{"formula": "Li2TlAsS4", "sg": "I-42m", "xc": "AM05", "volume [A^3/atom]": 22.4}
{"formula": "Y2HfTi3Rh6", "sg": "No. 107", "xc": "PBEsol", "volume [A^3/atom]": 16.5}
{"formula": "Be2GeSiAs4", "sg": "No. 82", "xc": "SCAN", "volume [A^3/atom]": 19.3}
{"formula": "K2HfF6", "sg": "P-62m", "xc": "PBEsol", "volume [A^3/atom]": 13.6}
{"formula": "beta-Ge3N4", "xc": "PBEsol", "volume [A^3/atom]": 12.4}
{"formula": "double perovskite Sc2MnNiO6", "xc": "PET-OMat-S (machine-learned potential)", "remark": "not the ground state", "volume [A^3/atom]": 10.2}
{"formula": "YZrCu2Ga2", "sg": "P-6m2", "xc": "r2SCAN", "volume [A^3/atom]": 17.9}
{"formula": "PtTeS4", "sg": "P-1", "xc": "r2SCAN+D3(BJ)", "volume [A^3/atom]": 21.9}
{"formula": "Ti3Mo2Al", "sg": "No. 123", "xc": "PBEsol", "volume [A^3/atom]": 15.6}
{"formula": "Ta3NbO6", "sg": "No. 2", "xc": "HSE06", "volume [A^3/atom]": 13.6}
{"formula": "VNiPtSi3", "sg": "No. 24", "xc": "PBEsol", "volume [A^3/atom]": 14.6}
{"formula": "CoAuIn3", "sg": "No. 156", "xc": "PET-OMat-S (machine-learned potential)", "volume [A^3/atom]": 20.2}